compound; symmetry; case; theory; electron work function [eV]
Nb7Ru6B8; P6/m; (11-20) face, outermost layer Nb, subsurface NbB; r2SCAN; 4.50